First-principles data

RPBE gives interstitial Pt in PtAl2 [Fm-3m] (remark: not checked against measurements) an effective formation energy at 300 °C and exact stoichiometry of 0.57 eV.
RPBE predicts that the Sc vacancy on Al/Sc-terminated C15 Al2Sc(110) (ideal cut, lowest-energy termination) (remark: not checked against measurements; this ideal face wouldn't be stable in equilibrium) has an effective formation energy (stoichiometric bulk reference, 300 °C) of 0.41 eV.
RPBE gives the Ta vacancy on the Si/Ta-terminated (110) surface of CuAl2-type Ta2Si (ideal cut, lowest-energy termination) (remark: not checked against measurements; this ideal face wouldn't be stable in equilibrium) an effective formation energy (stoichiometric bulk reference, 300 °C) of 0.08 eV.
RPBE predicts that the Os vacancy on Os/Si-terminated CsCl-type OsSi(110) (ideal cut) (remark: not checked against measurements; this ideal face wouldn't be stable in equilibrium) has an effective formation energy (stoichiometric bulk reference, 300 °C) of 0.12 eV.
r2SCAN meta-GGA gives a native Ti interstitial (Ti_i) in orthorhombic TiSi2 [Fddd, orthorhombic] (with a the shortest axis and c the longest) (remark: not checked against measurements) an effective formation energy at 300 °C and exact stoichiometry of 3.80 eV.
r2SCAN meta-GGA predicts that V_Lu at the Al/Lu-terminated L1_2 Al3Lu(100) surface (ideal cut, lowest-energy termination) (remark: not checked against measurements; uses lower magnetic states in which it wasn't relaxed) has an effective formation energy (stoichiometric bulk reference, 300 °C) of 0.58 eV.
RPBE gives the rhodium adatom on the Si termination of MnP-type RhSi(011) (ideal cut, lowest-energy termination) (remark: not checked against measurements) an effective formation energy (stoichiometric bulk reference, 300 °C) of 1.28 eV.
RPBE gives the Al adatom on Al/La-terminated C15 Al2La(111) (top atoms shifted to the lowest form found in the cut's own cell) (remark: not checked against measurements) an effective formation energy (stoichiometric bulk reference, 300 °C) of 0.41 eV.
r2SCAN meta-GGA predicts that Al vacancy in Ni2Al3 [P-3m1] (remark: this method missed its lab check on diffusion in compounds) has an effective formation energy at 300 °C and exact stoichiometry of 3.02 eV.
r2SCAN meta-GGA predicts that Hf_Si–V_Si defect complex in orthorhombic HfSi2 [Cmcm, orthorhombic] (remark: this method missed its lab check on diffusion in compounds) has an effective formation energy at 300 °C and exact stoichiometry of 4.07 eV.
DFT (PBEsol) predicts that a missing Al atom (VAl) in cubic Mo3Al [Pm-3n, cubic] (remark: the same calculation in r2SCAN missed its lab check on diffusion in compounds) has an effective formation energy at 300 °C and exact stoichiometry of 3.14 eV.
DFT (PBEsol) predicts that the Si vacancy on Si-terminated I4/mmm Pt2Si(001) (ideal cut, lowest-energy termination) (remark: not checked against measurements; this ideal face wouldn't be stable in equilibrium) has an effective formation energy (stoichiometric bulk reference, 300 °C) of -0.25 eV.